Simulation summary

compound & space group & case & theory & remark & E$_{vac}$ − E$_F$ [eV] \\
\hline
Ba$_3$Cu$_2$Si$_4$ (barium copper silicide) & C2/m & (001) slab, film thickness 8.7 Å & r2SCAN+SOC & - & 3.01 \\
Au$_3$Sn$_2$Sb (gold tin antimonide) & C2/c & (010) slab, film thickness 8.5 Å & r2SCAN & - & 4.51 \\
triplatinum tetroxide & Pm$\bar{3}$n & (111) slab, film thickness 6.4 Å & PBEsol & - & 5.52 \\
RuGeSi & P4/nmm & (001) slab, film thickness 21.5 Å & LDA & - & 4.90 \\
intermetallic BaAg$_4$Zn$_4$ & I4/m & (101) slab, film thickness 8.1 Å & r2SCAN & - & 3.54 \\
intermetallic LaAuCu$_2$ & - & film, in (11$\bar{2}$0) orientation,, film thickness ~9 Å, plane indexed on the ordered lattice, Pt replacing the outermost Au atoms & r2SCAN & - & 3.58 \\
TiNb4 & C2/m & (100) surface, 6.7 Å film & PBEsol & - & 3.77 \\
Ti$_2$ZnO (titanium zinc oxide) & Cmcm & (001) slab, film thickness 10.3 Å & v2-sregTM & - & 3.74 \\
TaPdTe$_5$ (tantalum palladium telluride) & Cmcm & nanosheet, number of layers: 2 & TASK & - & 4.62 \\
HfTaS2Se2 & - & sheet & PBEsol & doubtful & 4.88 \\
Zr3O & P6322 & (11-20) surface, 14.0 Å film & BEEF-vdW & - & 3.47 \\
ZrNi2Cu & I4/mmm & (100) surface, 5.7 Å film & BEEF-vdW & - & 4.10 \\